Computed values

| Compound | Space group | Case | Method | Result |
|---|---|---|---|---|
| intermetallic V6RuCo | No. 200 | - | LDA | DOS near EF (about ±0.4 eV) 0.935 states/eV per atom |
| TiNbAlN (titanium niobium aluminum nitride) | No. 187 | neutral Ti monovacancy (VTi), 32-atom host supercell | rMS-RPBEl | DOS near EF (about ±0.4 eV) 0.431 states/eV per atom |
| CoAl2F9 | P-3m1 | - | PBEsol | DOS near EF (about ±0.4 eV) 0.328 states/eV per atom; spin polarization around the Fermi energy -99.91 %; maximum atom-resolved spin moment 3.110 μ_B |
| Sc2IrPd3Si4 (scandium iridium palladium silicide) | No. 21 | substitutional Ni impurity at the Pd site (NiPd) (4-fold site), on 1 of 9 sublattice sites | r2SCAN | DOS near EF (about ±0.4 eV) 0.417 states/eV per atom |
| Mo2VSnS8 (molybdenum vanadium tin sulfide) | No. 156 | neutral Mo monovacancy (v_Mo) (site 1 of 2), 36-atom host supercell | LDA | DOS near EF (about ±0.4 eV) 0.303 states/eV per atom; spin polarization around the Fermi energy -7.51 %; net spin magnetic moment per cell 1.703 μ_B; maximum atom-resolved spin moment 0.527 μ_B |
| Pt5Ag6 | Cm | - | MS0 | DOS near EF (about ±0.4 eV) 0.557 states/eV per atom |
| W4C3 (tungsten carbide) | No. 139 | - | TASK | DOS near EF (about ±0.4 eV) 0.365 states/eV per atom |
| intermetallic ZrPdAl5 | No. 123 | - | AM05 | DOS near EF (about ±0.4 eV) 0.399 states/eV per atom |